First-principles data

methylated amorphous SiO2 (a model of SiOCH), with 2.8 Si-CH3 and 1.4 OH per nm², reaction APTES → C9H22NO3Si* + H* (by N-H scission, opening one of the surface's Si-O bonds; APTES = (3-aminopropyl)triethoxysilane), 1.45 nm² cell | optB88-vdW//r2SCAN+rVV10 (remark: not checked against measurements; one patch of a glass that a learned potential made; the slab may have a lower form) | reaction energy with the products still adsorbed, referenced to the separated reactants -1.05 eV
decomposition of surface-bound CCCC to 2 surface-bound C2 fragments on aluminum/scandium-terminated Al3Sc(111) | optB88-vdW//rev-vdW-DF2 (remark: not checked against measurements; the surface itself rearranges) | surface reaction energy ΔE, each adsorbate in its own cell -0.69 eV
the reaction Mo(NH3)Cl* → MoCl* + NH3* on Mo/N-terminated β-Mo2N(001) | rev-vdW-DF2 (remark: this method puts whole depositions too far uphill; the program warned about an electronic state) | surface reaction energy ΔE, each adsorbate in its own cell -0.08 eV
otherwise clean Ge(001)-2×1, with one As atom as the first atom's partner in its dimer, reaction H* + H* → H2(g) (recombinative desorption) at neighbouring atoms of two dimers in one row (Ge-H and Ge-H), 2.56 nm² cell | r2SCAN+rVV10 (remark: not checked against measurements) | reaction energy with products at infinite separation 1.31 eV | reaction energy to the adsorbed products, before desorption 1.26 eV | energy cost of desorbing the gaseous product from the surface 0.05 eV
Re(0001) with 1.0 F/nm² on the terrace, etch step *ReF5 + *F → ReF6(g) (the Re is an adatom, and takes F from the terrace), A = 1.05 nm² per surface cell | RPBE//r2SCAN+rVV10 (remark: not checked against measurements) | reaction energy to the adsorbed products, before desorption 1.12 eV
the reaction Si(CH3)(N(C(CH3)(NCH3))(CH3))* → Me-amd* + SiCH3* on Ru(0001), Me-amd: N,N'-dimethylacetamidinate | rev-vdW-DF2 (remark: not checked against measurements) | surface reaction energy ΔE, each adsorbate in its own cell -0.20 eV
MoSi2(110) surface step SiHOH(a) → SiOH(a) + H(a) (tetragonal phase, Mo/Si-terminated) | optB88-vdW//rev-vdW-DF2 (remark: not checked against measurements) | surface reaction energy ΔE, each adsorbate in its own cell 0.14 eV
Si(111) with a single hydrogen atom chemisorbed on each first-layer silicon atom, etch step (*Si)GeH2F → *SiF + GeH2(g) (GeH2 leaving), 1.15 nm² slab model | RPBE//r2SCAN+rVV10 (remark: r2SCAN+rVV10 missed its lab check on desorption) | energy of reaction to form the isolated products 1.06 eV
otherwise clean Ge(001)-(2×1) surface, reaction SiH2Cl* → SiH2* + Cl* (decomposition of an adsorbed fragment; the group's Cl moves to a surface Ge atom that is three or more bonds from its site, and its Si atom bonds to a surface Ge atom that is two bonds from its site) at the two atoms of one dimer (Ge-SiH2Cl and Sn-Cl), lateral cell area of 2.56 nm² | RPBE//r2SCAN+rVV10 (remark: not checked against measurements; a state with two lone dangling bonds may have a lower, spin-polarized form; other bonds change too) | energy change of the reaction 0.82 eV
Mo (110), bare, reaction Ru(EtCp)2 → C14H17Ru* + H* (by C-H scission; Ru(EtCp)2 = bis(ethylcyclopentadienyl)ruthenium) at a full inhibitor layer of butanal (bound by butanal → C4H7O* + ½ H2; 5.9 per nm²), slab cell with a surface area of 1.54 nm² | rev-vdW-DF2//r2SCAN+rVV10 (remark: not checked against measurements; the inhibitors move aside, over an unknown barrier) | reaction energy with the products still adsorbed, referenced to the separated reactants 2.11 eV
bare Ge(100), with buckled dimers (p(2×2)), reaction B2H6 → B2H5* + H*, 1.28 nm² cell | HSE06-D3(BJ)//r2SCAN+rVV10 (remark: not checked against measurements; other bonds change too) | reaction energy with the products still adsorbed, referenced to the separated reactants -1.31 eV
reaction AlH(Me-amd)* → Al(Me-amd)* + H* on Al-terminated RuAl(100), Me-amd: N,N'-dimethylacetamidinate | optB88-vdW//rev-vdW-DF2 (remark: this method puts whole depositions too far uphill) | surface reaction energy ΔE, each adsorbate in its own cell 0.29 eV
dissociation of adsorbed Si2H6 into SiH3SiH2* and H* on Si-terminated t-WSi2(112) (tetragonal) | RPBE//rev-vdW-DF2 (remark: not checked against measurements) | surface reaction energy ΔE, each adsorbate in its own cell -1.25 eV
hydroxylated m-ZrO2(-111) slab carrying 4.5 bridging OH per nm², reaction [C2H3O2]* + Zr(NMe2)4 → NMe2* + [C2H3O2]Zr(NMe2)3* (Zr(NMe2)4 = tetrakis(dimethylamido)zirconium) at a full inhibitor layer of acetic acid (bound by AcOH + OH* → C2H3O2* + H2O; 4.5 per nm²), less one molecule per cell,, slab cell with a surface area of 1.33 nm² | optB88-vdW//r2SCAN+rVV10 (remark: not checked against measurements; in the adsorbed product the ligand only bridges to the surface) | reaction energy with the products still adsorbed, referenced to the separated reactants -0.76 eV
reaction RuF* + H* → Ru* + HF* on Ru/Si-terminated CsCl-type RuSi(110) | RPBE//rev-vdW-DF2 (remark: this method puts whole depositions too far uphill) | surface reaction energy ΔE, each adsorbate in its own cell 0.82 eV
clean Si(001)-2×1, strained by +3.0% in its plane, reaction C (second layer) + Si (top layer) → C (top layer) + Si (second layer) (direct exchange between the top two layers; the two bonded atoms swap places directly, with no adatom or vacancy to help), 2.51 nm² cell | r2SCAN+rVV10 (remark: not checked against measurements; a bare dimer is flat rather than buckled in some state; on this stretched face a flat dimer may be lower; the surface rearranged as it relaxed) | energy change of the reaction -0.78 eV
the reaction CHC(C)OH* → CHC(C)O* + H* on Ir(211) | RPBE//rev-vdW-DF2 (remark: not checked against measurements) | surface reaction energy ΔE, each adsorbate in its own cell -0.15 eV
bare α-Al2O3(0001), ligand transfer O* + MoF6 → O-MoF5* + F*, which hands F to a top Al atom (originally bonded to 3 O), 1.37 nm² cell | ωB97M-V//r2SCAN+rVV10 (remark: not checked against measurements; other bonds change too) | product energy with respect to the separated reactants -4.31 eV
Cu2O(100) with 5.6 bridging OH per nm² (a model of copper's native oxide), reaction O-H* + Ru(PhEt)(Et-chd) → O-Ru(Et-chd)(PhEt·H)* (Ru(PhEt)(Et-chd) = (1-ethyl-1,4-cyclohexadiene)(ethylbenzene)ruthenium), 1.43 nm² cell | rev-vdW-DF2//r2SCAN+rVV10 (remark: not checked against measurements) | reaction energy with the products still adsorbed, referenced to the separated reactants 0.08 eV
*CHNH2 → *CNH2 + *H on the Hf/N-terminated HfN(100) facet | rev-vdW-DF2 (remark: not checked against measurements; the program warned about an electronic state) | surface reaction energy ΔE, each adsorbate in its own cell 0.41 eV
elementary step Co(CH2CHCH2)(CO)2* + * → Co(CO)2* + CH2CHCH2* on Co(0001) | RPBE//rev-vdW-DF2 (remark: this method puts whole depositions too far uphill) | surface reaction energy ΔE, each adsorbate in its own cell -0.09 eV
bare W(110) facet, reaction TaCl5 → TaCl4* + Cl* (dissociative adsorption), lateral cell area of 1.13 nm² | rev-vdW-DF2//r2SCAN+rVV10 (remark: not checked against measurements) | E_rxn (product vs. separated reactants) -4.47 eV | reaction energy for the lowest-energy site found, from separated reactants to product -4.97 eV
elementary step MoH2(ads) + H(ads) → MoH(ads) + H2(ads) on the Si-terminated (110) surface of Mo3Si | optB88-vdW//rev-vdW-DF2 (remark: this method puts whole depositions too far uphill) | surface reaction energy ΔE, each adsorbate in its own cell -0.06 eV
CaMgSi2O6 (amorphous), reaction Ca-O + H2O → Ca-OH + H-O of one molecule with one Ca-O bond, at one 2.36 Å bond picked as typical, with the attacked Ca bonded to 6 O, and the leaving O to 1 Si, 1 Mg and 1 Ca at angles of 104° and 129° to the bond | r2SCAN on r2SCAN+rVV10 geometries (remark: the same calculation in r2SCAN+rVV10 missed its lab check on reaction energies; a learned potential made the glass; other bonds change too; the search is unsure in glasses with a metal; the attacked bond doesn't fully break) | reaction energy ΔE referenced to the isolated molecule and the bare glass, negative if favorable 0.88 eV